First-principles data

formula & space group & functional & remark & result \\
\hline
Nb12O29 & C2/m & rev-vdW-DF2 & has imaginary modes; open d shells are described poorly without a U & minimum Nb-Nb distance 3.315 Å; closest Nb-O contact 1.762 Å; minimum O-O distance 2.580 Å \\
Σ55 (756)[11-2] symmetric tilt grain boundary in bcc Nb & - & r2SCAN & - & shortest Nb–Nb interatomic distance 2.47 Å \\